DFT results

Crystal, Space group, Case, Method, Remark, Result
triclinic lanthanum scandium iron oxide La2ScFeO6, P-1, "neutral vacant La site (Vac_La), pure-element reservoirs, 30-atom supercell", HSE06, not the ground state; doubtful: it includes the strain energy of another functional's geometry, defect formation enthalpy ΔH_f 11.76 eV
TaTi5O12, C2/m, "neutral Ti vacancy (site 3 of 3), 36-atom cell, from the pure elements", r2SCAN, -, defect formation enthalpy ΔH_f 10.21 eV
AgAl5, P-3m1, "(10-10) surface, 7.4 Å film", r2SCAN, -, mean distance to the closest neighbouring atom 2.685 Å; slab thickness between the outermost nuclei 6.977 Å; shortest interatomic distance 2.643 Å
monoclinic Ge5Si3C6, Cm, "Al substitutional on Si (Al_Si) (site 3 of 3), 1 out of 9", r2SCAN+SOC, doubtful: it includes the strain energy of another functional's geometry, substitution energy E_sub -0.04 eV
AlB2-type PuB2, -, "N substitutional on B (N_B), 1 out of 24", LDA, not the ground state; doubtful: it includes the strain energy of another functional's geometry, substitution energy E_sub -0.75 eV
orthorhombic Ag2SnSiTe4, Fmm2, "neutral antisite Ag on the Sn sublattice (Ag_Sn), periodic cell with 32 atoms", r2SCAN, -, average displacement of first-nearest-neighbor atoms away from the defect site 0.013 Å; maximum displacement of a host atom from its unrelaxed position 0.288 Å
hexagonal potassium chromium oxide KCrO2, P6_3/mmc, "neutral vacant Cr site (Vac_Cr), periodic cell with 32 atoms", PBEsol, not the ground state, average displacement of first-nearest-neighbor atoms away from the defect site 0.178 Å; maximum displacement of a host atom from its unrelaxed position 0.220 Å
hexagonal Zr-Ni-Cu-Al compound Zr3NiCu2Al3, P-62m, -, r2SCAN, -, theoretical band-gap energy 0.00 eV
Cu2O, Pn-3m, "As substituting for Cu, 1 in 16", r2SCAN+D3(BJ)-ATM, "doubtful: the moment doesn't fit the electron count, so bands are partly filled on this k-mesh", net magnetic moment of the simulation cell (spin only) 1.852 μB; largest local spin magnetic moment μ_spin 0.302 μB
rhombohedral Lu2C3N6, R32, -, PBEsol, -, G_H 27.66 GPa; modulus of elasticity (Hill average) 75.13 GPa; second-order elastic constant C11 90.86 GPa; second-order elastic constant C12 57.01 GPa; second-order elastic constant C13 84.66 GPa; second-order elastic constant C33 295.5 GPa
tetragonal Ba-Ag-Ga compound BaAgGa3(100) surface, I4mm, 9.0 Å thick film, r2SCAN, doubtful, N(E) within ~0.2 eV of E_F 0.584 states/eV per atom
LaPt2B2C, I4/mmm, "(100) surface, 3.8 Å film", r2SCAN, -, surface energy σ 1.70 J/m²